DFT results

With r²SCAN-L, we obtain for Ag$_{2}$SrBaTe$_{2}$F$_{2}$ (P4mm) a CBM effective mass of 0.28 m₀.